Calculated properties

Compound & Space group & Theory & Remark & ΔH$_f$ [eV/atom] \\
\hline
ordered SnS$_{0.5}$Se$_{1.5}$ & P2$_1$/m, #11 & PBEsol+D3(BJ) & doubtful: it includes the strain energy of another functional's geometry & -0.41 \\
SnGeSi$_4$O$_{12}$ & C2, #5 & GGA-PBE & - & -2.34 \\
GeSiCSn & P3m1, #156 & r²SCAN & doubtful: it includes the strain energy of another functional's geometry & 0.36 \\
In2SeS & R3m & PET-MAD-S 1.6+D3(BJ) (machine-learned potential) & - & -0.71 \\